1. precursor complex in the gas-phase ligand metathesis of ScBr$_{3}$ with GeH$_{4}$ giving ScHBr$_{2}$ and GeH$_{3}$Br, singlet: ωB97X-D3(BJ) separation of the germanium and bromine atoms between which the reaction forms a bond 3.75 Å, Mayer bond order of the Ge–Br bond formed in the reaction 0.00
2. chromium at the coincidence-lattice interface between the (111) face of Cu and the (0001) face of Ru, one solute atom per 0.72 nm², matched at 13:12 surface cells, rotated by 16.1°, Ru strained by -2.7% and -2.7%: RPBE (remark: not checked against measurements; an idealized interface, with no sites tried inside the Ru) segregation energy at the most stable site, relative to a substitutional site in bulk Cu (negative = favorable segregation) -0.33 eV
3. gaseous W(OH)2, name: dihydroxotungsten: binary-encounter-Bethe (BEB) theory on G0W0 levels//ωB97X-D3(BJ) (remark: not checked against measurements; a ground state's spin is unsure) total EI cross section (50 eV) 10.5 Å², total EI cross section (70 eV) 10.9 Å², total EI cross section (100 eV) 10.5 Å², total EI cross section (200 eV) 8.38 Å², total EI cross section (500 eV) 4.99 Å², total EI cross section (1000 eV) 3.05 Å²
4. SnSSe/SnS$_{2}$ heterobilayer (top/bottom) in AbC/BaC stacking, upper layer S-Sn-Se bottom to top, sites lettered from the bottom, anions in capitals, strained to a common lattice: rev-vdW-DF2 (remark: not checked against measurements) VBM relative to the vacuum level above -6.043 eV, E$_{CBM}$ − E$_{vac}$ (top side) -5.288 eV
5. In-Zn-O in the amorphous phase (In:Zn at. ratio 1:1), O atom (bonded to 2 In and 2 Zn; 3.10 Å from the defect) at an O vacancy holding one H (charge +1; as H on metal; the missing O was bonded to 2 In and 2 Zn; nearest metals Zn at 1.9 Å, In at 2.1 Å, In at 2.2 Å, Zn at 2.3 Å and Zn at 3.0 Å): HSE06 on r2SCAN geometries (remark: such values missed their lab check; a learned potential made the glass) C_Q(¹⁷O) 1.92 MHz
6. silicon vacancy on the silicon/tungsten-terminated (110) face of WSi$_{2}$ in the C11b structure, ideal cut: r2SCAN + transition-state theory with r2SCAN vibrations (remark: this method missed its lab check on pure metals' adatoms; this ideal face wouldn't be stable in equilibrium; may not be converged with the cell's size) log10 of the surface diffusion coefficient for mass transport times layer thickness, δD_s in cm³/s, at 100 °C across [$\bar{1}$10] for the stoichiometric crystal -38.1, log10 of the surface diffusion coefficient for mass transport times layer thickness, δD_s in cm³/s, at 300 °C across [$\bar{1}$10] for the stoichiometric crystal -28.3, log10 of the surface diffusion coefficient for mass transport times layer thickness, δD_s in cm³/s, at 400 °C across [$\bar{1}$10] for the stoichiometric crystal -25.6
7. gas-phase protolysis Pt(CH3)3Cp + CH3CH2OH → Pt(CH3CH2O)(CH3)2Cp + CH4: ωB97M-V//ωB97X-D3(BJ) (remark: this method missed its lab check on transition metals' reaction enthalpies) ΔH$_{rxn}$ at 298 K 24.0 kJ/mol, Gibbs free energy of the products relative to the reactants at 100 °C and 1 bar 39.9 kJ/mol, Gibbs free energy of the products relative to the reactants at 200 °C and 1 bar 44.4 kJ/mol, Gibbs free energy of the products relative to the reactants at 300 °C and 1 bar 49.0 kJ/mol, Gibbs free energy of the products relative to the reactants at 400 °C and 1 bar 53.6 kJ/mol
8. In-Ga-O in the amorphous phase (In:Ga at. ratio 1:5), O atom (bonded to 3 Ga at 1.93 to 1.99 Å), defect-free, quenched sample 8: r2SCAN (remark: such values missed their lab check; a learned potential made the glass) C_Q(¹⁷O) 4.21 MHz, EFG asymmetry parameter η 0.35
9. unmodified iridium (111), ordered monolayer of the phosphonic acid C6H6F9O3P (R-PO(OH)2 → RPO3H* + ½ H2, R = 1H,1H,2H,2H-perfluorohexyl), 2.24 molecules per nm², 1 per cell: optB88-vdW on rev-vdW-DF2 geometries (remark: not checked against measurements; a thicker slab probably binds a little more strongly) reaction energy per molecule relative to the uncoated surface and gas-phase molecules (negative = favorable) -1.71 eV
10. ZrO$_{2}$ in the tetragonal P42/nmc phase with 6.25% zinc and 6.25% molybdenum substitution on the cation sublattice, stress-free, one quasi-random Zr28Zn2Mo2O64 cell: r2SCAN (remark: not checked against measurements; the tetragonal cell is distorted, and is tetragonal only on average) smallest pseudocubic lattice constant 5.090 Å, intermediate edge length of the pseudocubic cell 5.108 Å, longest pseudocubic lattice parameter 5.236 Å
11. ZrI$_{4}$* + SiI$_{3}$* → ZrI$_{3}$* + SiI$_{4}$* over Si-terminated ZrSi$_{2}$(021), with the axes ordered c < a < b: optB88-vdW//rev-vdW-DF2 (remark: the same calculation in rev-vdW-DF2 missed its lab check; a lower path, on which other bonds change too, may exist; the barrier may be far too high, as the top wasn't joined to the reactant; no saddle, as the path falls straight to the products; further bonds break past the saddle) top of the proposed energy profile, referenced to the individually adsorbed reactants 0.45 eV
12. interstitial O in amorphous Ga-Zn-O with an Ga/Zn atomic ratio of 5/1: DD-PBE0 (remark: a learned potential made the glass; not checked against measurements; it may sooner change its charge at most sites; a lower hop is often missed) standard deviation over sites of the lowest single-hop barrier (charge 0, the O-O bond passes to another pair of O) 0.25 eV